{"compound": "CaGe2", "space_group": "P-3m1", "method": "PBE", "lowest optical phonon at the zone centre (negative if imaginary) [cm⁻¹]": 141.6}
{"compound": "Na2LaLuS4", "space_group": "C2/m", "method": "MACE-MPA-0 (machine-learned potential)", "lowest optical phonon at the zone centre (negative if imaginary) [cm⁻¹]": 71.71}